DFT results

Formula & Symmetry & Theory & D for like polarisations at 1550 nm in the best direction [pm/V] & Powder's d at 1550 nm [pm/V] & Phase-matched d²/n³ at 1550 nm [pm²/V²] & Largest phase-matched effective d at 1550 nm [pm/V] \\
\hline
BiSrCsCl6 & P312 & at 1550 nm, r²SCAN carried to HSE06's gap by Miller's rule & 0.19 & 0.13 & 0.01 & 0.16 \\